Calculated properties

the gas-phase dissociative electron attachment e⁻ + SiH3(iPr) → SiH3⁻ + iPr was studied in B2GP-PLYP-D3(BJ)//ωB97X-D3(BJ) (remark: not checked against measurements), where its 0 K thermochemical threshold energy equals 2.11 eV.
Within r2SCAN-D4//ωB97X-D3(BJ), the gas-phase dissociative electron attachment e⁻ + YCl2(OMe) → YCl(OMe) + Cl⁻ (remark: not checked against measurements) is found to have a 0 K thermochemical threshold energy of 1.72 eV.